First-principles data

formula, symmetry, experiment, theory, HSE06 refractive index, optical birefringence from the HSE06 hybrid functional
A-site-ordered perovskite Sn4Cu3SrO12, -, -, "HSE06, on the structure from r²SCAN+U, of the electrons alone, at long wavelengths", 2.068, 0.000
AlZnSbTe, R3m, -, "HSE06, on the structure from r²SCANh, of the electrons alone, at long wavelengths", 2.943, 0.019
Bi12TiO20, I23, "refractive index = 2.65 (sillenite, single crystal)", "HSE06, on the structure from r²SCANh, of the electrons alone, at long wavelengths", 2.314, 0.000
Al4Mn3YO12, Im-3, -, "HSE06, on the structure from r²SCAN+U, of the electrons alone, at long wavelengths", 2.076, 0.000
V4Al2O9, P-3c1, -, "HSE06, on the structure from r²SCAN, of the electrons alone, at long wavelengths", 2.244, 0.197
La2Sr2O5, Cmce, -, "HSE06, on the structure from r²SCAN+rVV10, of the electrons alone, at long wavelengths", 2.003, 0.061
weberite-type Na2Te2O7, -, -, "HSE06, on the structure from r²SCANh, of the electrons alone, at long wavelengths", 1.817, 0.058
Mo2LiO4, Imma, -, "HSE06, on the structure from r²SCAN+U, of the electrons alone, at long wavelengths", 2.463, 0.170
Na2Ta4O11, R-3c, -, "HSE06, on the structure from r²SCANh, of the electrons alone, at long wavelengths", 2.098, 0.058
MnCs2Cl4, I4/mmm, -, "HSE06, on the structure from r²SCAN+U+rVV10, of the electrons alone, at long wavelengths", 1.659, 0.027
GaZn2CuTe4, I-42m, -, "HSE06, on the structure from r²SCANh, of the electrons alone, at long wavelengths", 2.877, 0.010
TiBi2O5, Cmc21, -, "HSE06, on the structure from r²SCAN+rVV10, of the electrons alone, at long wavelengths", 2.219, 0.019
Pt2Dy2O7, Fd-3m, -, "HSE06, on the structure from PBE0, of the electrons alone, at long wavelengths", 2.384, 0.000
Al2SnO5, Cmcm, -, "HSE06, on the structure from r²SCANh, of the electrons alone, at long wavelengths", 1.774, 0.086
CuAu-ordered In0.5Ga0.5Sb, -, -, "HSE06, on the structure from HSEsol, of the electrons alone, at long wavelengths", 3.703, 0.008
AgLa3O6, P2/m, -, "HSE06, on the structure from r²SCANh, of the electrons alone, at long wavelengths", 2.169, 0.341
Nb4CuLi3O12, P1, -, "HSE06, on the structure from r²SCAN, of the electrons alone, at long wavelengths", 2.242, 0.100
antiperovskite Ca3BiN, Pm-3m, -, "HSE06, on the structure from r²SCANh, of the electrons alone, at long wavelengths", 3.022, 0.000
Ba3Hf2O7, I4/mmm, -, "HSE06, on the structure from r²SCANh, of the electrons alone, at long wavelengths", 1.990, 0.009
BGO (Bi4Ge3O12), -, "refractive index = 2.07 (single crystal, at 850 nm)", "HSE06, on the structure from r²SCANh, of the electrons alone, at long wavelengths", 1.989, 0.000
Ga2Ca3Ge3O12, Ia-3d, refractive index = 1.846 (at 589 nm), "HSE06, on the structure from r²SCAN, of the electrons alone, at long wavelengths", 1.830, 0.000
Ru2Ca3O9, P-1, -, "HSE06, on the structure from r²SCAN, of the electrons alone, at long wavelengths", 2.110, 0.194
GaFeBi2O6, P1, -, "HSE06, on the structure from r²SCAN+U, of the electrons alone, at long wavelengths", 2.267, 0.160
ordered In0.25Al0.75Te, P63mc, -, "HSE06, on the structure from HSEsol, of the electrons alone, at long wavelengths", 2.673, 0.355